Calculated properties

SnSb3 (Pmm2, no. 25), neutral hydrogen at an interstitial site, 32-atom cell, Sn-rich | r2SCAN | ΔEf 0.8 eV
Ca2N (R-3m, no. 166), phosphorus substituting for nitrogen, 1 in 16 | SCAN+rVV10 (remark: doubtful: it includes the strain energy of another functional's geometry) | energy of substitution 0.6 eV